Computed values

1. orthorhombic Cu2K2Te5 (No. 63): r2SCAN+rVV10 heat of formation -0.51 eV per atom
2. trigonal HfSe2 (No. 164): HSE06+D3 heat of formation -1.53 eV per atom